DFT results

The band of the scissor of SiH2 bonded to two Si (one mode per cell) at the reacting site before the step SiH2* → Si* + H2(g) (bridging the two atoms of one dimer (Si and Si)) on otherwise clean Si(001)-2×1 (2.4 nm² cell) was studied in PBEsol, where its harm. freq. equals 829 1/cm.

an isolated pair of neutral Si and Se atoms (lowest electronic state found, classical scattering by the repulsive part of the potential, by centre-of-mass energy) was studied in scalar-relativistic CCSD(T) (remark: not checked against measurements), where its transport cross section at 100 eV equals 3.44 Å², its transport cross section at 300 eV equals 1.96 Å², its transport cross section at 1000 eV equals 0.991 Å² and its transport cross section at 3000 eV equals 0.458 Å².

Within r²SCAN-D4//ωB97X-D3(BJ), the reactant complex of the gas-phase protolysis Al(CH3)2Cl + N2H4 → Al(NH2NH)(CH3)2 + HCl (singlet) (remark: not checked against measurements) is found to have a ΔH(298 K) relative to separated reactants of -125.6 kJ/mol.

Within LAK on r²SCAN geometries, an O atom (bonded to 1 Ga and 2 Zn; 3.77 Å from the defect) at an O vacancy (charge 0; the missing O was bonded to 3 In; nearest metals In at 1.7 Å, In at 1.9 Å, In at 2.0 Å, Zn at 3.1 Å and Zn at 3.4 Å) in amorphous InGaZnO4 of low density (4.75 g/cm³) (remark: such values missed their lab check; a learned potential made the glass; the sign means little, as η is near 1) is found to have a NQCC C_Q for ¹⁷O of 4.21 MHz.

gaseous CF2CFCF2 (name: pentafluoroallyl radical) was studied in CCSD(T)//ωB97X-D3(BJ) (remark: not checked against measurements), where its IP_vert equals 8.16 eV, its VEA equals 0.17 eV and its vertical detachment energy of the anion equals 2.41 eV.

MoCl5 adsorbed on a full inhibitor layer of bis(dimethylamino)dimethylsilane (bound by SiMe2(NMe2)2 + 2 H* → SiC4H13N* + C2H7N; 2.0 per nm²), less one molecule per cell, on amorphous WO₃ with 4.1 OH/nm² (model of the native oxide on W) (1.46 nm² periodic slab model) was studied in transition-state theory on r²SCAN+rVV10 (remark: not checked against measurements; one patch of a glass that a learned potential made; with estimated vibrations), where its Arrhenius activation energy of molecular desorption at 400 °C equals 1.77 eV, its log10 of the frequency factor for molecular desorption in s⁻¹ at 400 °C equals 17.3, its log10 of the rate constant for non-dissociative desorption in s⁻¹ at 250 °C equals 0.2, its log10 of the rate constant for non-dissociative desorption in s⁻¹ at 400 °C equals 4.1 and its log10 of the rate constant for non-dissociative desorption in s⁻¹ at 550 °C equals 6.5.

The reaction NH2* + PhSH → SPh* + NH3 (PhSH = benzenethiol) on a-Si₃N₄ with 4.3 NH₂/nm² and 4.3 NH/nm² (1.16 nm² surface unit cell, gas-phase pressure of 10 Pa) was studied in transition-state theory on optB88-vdW//r²SCAN+rVV10 (remark: r2SCAN+rVV10 missed its lab check on sticking probabilities; a lower path may exist; its edge-sharing tetrahedra may be unusually reactive; one patch of a glass that a learned potential made; the slab has a lower form), where its kB T² d ln k/dT for the reaction from the adsorbed state at 250 °C equals 1.03 eV, its lg(k/s⁻¹) for the reaction starting from the adsorbed state, 250 °C equals 2.1, its base-10 logarithm of the reverse rate coefficient in s⁻¹ at 250 °C equals 6.1 and its log10 γ (γ = reaction probability per collision) at 250 °C equals -7.4.

the gas-phase ion-pair formation e⁻ + Mo(EtCp) → Mo⁺ + EtCp⁻ + e⁻ was studied in PBE0-D3(BJ)//ωB97X-D3(BJ) (remark: not checked against measurements), where its thermodynamic threshold (T = 0 K) equals 7.69 eV.

A Ga atom (bonded to 5 O; to 4 O without the defect; 2.90 Å from the defect) at an O vacancy (charge +2; the missing O was bonded to 3 Ga; nearest metals Ga at 1.9 Å, Ga at 2.0 Å, Ga at 2.1 Å, Ga at 2.7 Å and Ga at 2.9 Å) in amorphous Ga2O3 was studied in r²SCAN (remark: such values missed their lab check; a learned potential made the glass), where its nuclear quadrupole coupling constant C_Q of ⁷¹Ga equals -14.0 MHz and its electric field gradient asymmetry parameter equals 0.79.

perovskite SrTiO3 with 2 Sc for Ti and 1 O vacancy in 4 formula units (lowest arrangement found, stress-free, space group Cm, pseudocubic axes a ≤ b ≤ c) was studied in r²SCAN+rVV10 (remark: not checked against measurements), where its length of lattice vector a equals 3.937 Å, its cell parameter along the b axis equals 4.000 Å, its unit-cell edge length c equals 4.031 Å, its V/f.u. equals 63.48 Å³, its ⟨B–X–B⟩ angle (B = octahedral cation, X = bridging anion) equals 163.2 degrees and its maximum angular distortion of the unit cell from 90° equals 1.2 degrees.

Within PBE0-D3(BJ), the gas-phase reaction GeCl3(StBu) → GeCl3 + StBu is found to have a reactant Ge-S distance to the leaving group of 2.174 Å, a total Wiberg-Mayer bond order to the leaving ligand of 1.00, an inverse compliance constant of the breaking bond of 236 N/m, a q_Bader(LG), reactant (LG = leaving group) of -0.24 e and an electronic dissociation energy with fragments kept at their geometries in the reactant of 306 kJ/mol.

the reaction CH3C(CH2)(CH3)N* → CH3C(CH2)CH3* + N* on Mo/N-terminated β-Mo2N(001) was studied in optB88-vdW//rev-vdW-DF2 (remark: the same calculation in rev-vdW-DF2 missed its lab check), where its activation barrier relative to the adsorbed reactant equals 0.78 eV.

Within rev-vdW-DF2 on r²SCAN+rVV10 geometries, the reaction Al-O + H2S → Al-SH + H-O of one molecule with one Al-O bond in Al₂O₃ (amorphous) (min. found across such bonds) (remark: barely checked against measurements; a learned potential made the glass; probably about 0.2 eV too low, to judge by coupled cluster on molecules; the search is unsure in glasses with a metal; the molecule may have easier ways to react; the attacked bond doesn't fully break; a higher saddle may lie on the way) is found to have an E(TS) − E(free molecule) − E(empty glass) of 0.96 eV.

Zr-alloyed CaTiO₃ perovskite with 4 Zr on the Ti sublattice per 8 formula units (one quasi-random realization, no residual stress) was studied in HSE06 on r²SCAN+rVV10 geometries (remark: not checked against measurements), where its total energy relative to the perovskite end members (0.5 CaTiO₃ + 0.5 CaZrO₃) equals 84.9 meV per formula unit.

Within RPBE, Al surface vacancy on AuAl(001) (P21/m, Al-terminated) (ideally cleaved surface, lowest-energy termination, cell angle β = 92°) (remark: the same calculation in r2SCAN missed its lab check on pure metals' adatoms; its lowest form is 2 × Al vacancy plus Al on Au's site plus Au on Al's site plus Al adatom; a lower form of the defect may exist; may depend on the cell's size; this ideal face wouldn't be stable in equilibrium) is found to have an activation energy for migration along [010] of 0.63 eV and a migration barrier along [010] relative to the lowest metastable state on the path of 0.21 eV.

A recoiling Si atom in SiO2 (α-quartz structure, bonded to 4 O, 180-atom cell at 0 K, kicked about 3° off the line of one of its bonds, towards that neighbour, 3° from pointing at a bonded neighbour, 109° from the c axis, on a line that passes 0.1 Å from the O atom 1.6 Å ahead, one trajectory after a recoil of 29.7 eV) was studied in r²SCAN molecular dynamics, where its E_kin of the PKA at 3.94 fs equals 15.23 eV, its E_kin of the PKA at 5.61 fs equals 5.20 eV, its E_kin of the PKA at 7.39 fs equals 1.32 eV, its E_kin of the PKA at 11.34 fs equals 0.34 eV, its E_kin of the PKA at 16.8 fs equals 0.47 eV and its E_kin of the PKA at 24.62 fs equals 0.35 eV.

the gas-phase dissociative electron attachment e⁻ + SbH2Et → SbHEt + H⁻ was studied in CCSD(T)//ωB97X-D3(BJ) (remark: not checked against measurements), where its thermodynamic threshold (T = 0 K) equals 2.08 eV.

Within r²SCAN, an O atom (of a hydroxyl; neighbours Zn at 1.96 Å (which has 3 O), Zn at 1.96 Å (4 O), In at 2.44 Å (6 O); H at 0.997 Å; 1.0 Å from the defect) at an O vacancy holding two H (charge +2; as one H on metal and a hydroxyl; the missing O was bonded to 1 In and 3 Zn; nearest metals Zn at 2.0 Å, Zn at 2.0 Å, In at 2.1 Å, Zn at 2.4 Å and Zn at 3.6 Å) in amorphous multicomponent oxide with In, Ga and Zn cations in a mole ratio of 1:1:2 (remark: such values missed their lab check; a learned potential made the glass) is found to have a NQCC C_Q for ¹⁷O of -3.98 MHz and an electric field gradient asymmetry parameter of 0.13.

an isolated pair of neutral Li and Nb atoms (lowest electronic state found, relative to the separate atoms) was studied in scalar-relativistic r²SCAN (remark: not checked against measurements), where its interaction energy at a separation of 0.1 Å equals 8467.5 eV, its interaction energy at a separation of 0.125 Å equals 5851.2 eV, its interaction energy at a separation of 0.15 Å equals 4232.8 eV, its interaction energy at a separation of 0.2 Å equals 2461.4 eV, its interaction energy at a separation of 0.25 Å equals 1594.4 eV and its interaction energy at a separation of 0.3 Å equals 1102.1 eV.

The reaction [C5H7O2]* + Ta(NMe2)5 → NMe2* + [C5H7O2]Ta(NMe2)4* (Ta(NMe2)5 = pentakis(dimethylamido)tantalum) at a full inhibitor layer of acetylacetone (enol) (bound by Hacac → C5H7O2* + ½ H2; 2.7 per nm²) on bare (111) face of copper (1.48 nm² periodic slab model) was studied in optB88-vdW//r²SCAN+rVV10 (remark: not checked against measurements; from a constrained structure, not a true saddle), where its transition-state energy relative to the separated reactants equals 0.62 eV and its ΔE‡ (from the adsorbed state) equals 1.50 eV.

Within r²SCAN on r²SCAN+rVV10 geometries, an N atom (in C6H15NSi; bonded to 2 C and Si) of reacted SiH3(NiPr2) (split into C6H15NSi (on Co) and 2 × H (on Co)) on bare Co(0001) (coverage 1.19 per nm²) (remark: other products may be lower) is found to have a Bader effective charge of nitrogen in the ground state of -1.56 e.

Within HSE06 on r²SCAN geometries, an O atom (bonded to 3 In; 3.18 Å from the defect) at an O vacancy holding one H (charge -1; as H on metal; the missing O was bonded to 3 In and 1 Zn; nearest metals In at 1.7 Å, In at 2.0 Å, In at 2.3 Å, In at 3.5 Å and In at 3.9 Å) in amorphous In-Ga-Zn oxide (In:Ga:Zn = 10:1:1) (remark: such values missed their lab check; a learned potential made the glass; it may ionize in a larger cell; metals trap two of the electrons, and in HSE06 such forms are almost never as stable as charge +1) is found to have a NQCC C_Q for ¹⁷O of 5.54 MHz.

the electron-attachment-induced fragmentation of vapor-phase MoHF₃ into MoHF₂⁻ and neutral F was studied in PBE0-D3(BJ)//ωB97X-D3(BJ) (remark: not checked against measurements), where its thermodynamic threshold (T = 0 K) equals 3.77 eV.

Within transition-state theory on HSE06-D3(BJ) on r²SCAN+rVV10 geometries, one He atom on free-standing pristine monolayer 1T-PtSe2 (remark: not checked against measurements; bonds of the sheet break open; rough, by a factor of ten or more; no tunnelling) is found to have a common logarithm of the passage rate in s⁻¹ through one opening from gas at 1 bar and 25 °C of -68.1 and a common logarithm of the passage rate in s⁻¹ through one opening from gas at 1 bar and 400 °C of -26.4.